| compound | system | method | ⟨d(Hf)⟩, saddle point of wall motion [Å] |
|---|---|---|---|
| 180° domain wall of (010) orientation in HfO2 in its polar orthorhombic Pca2_1 structure | in-register polar layers with reversed tetragonal pattern (locally Pbca), a strained 0%, b strained -3% | r2SCAN+rVV10 | 2.170 |